ordered Cr2FeAl0.5Ga0.5 (Pmmn, No. 59), -3% biaxial strain in the (010) plane, other dimensions held; MS-PBEl; density of states N(E) averaged over approximately EF ± 0.4 eV 0.655 states/eV per atom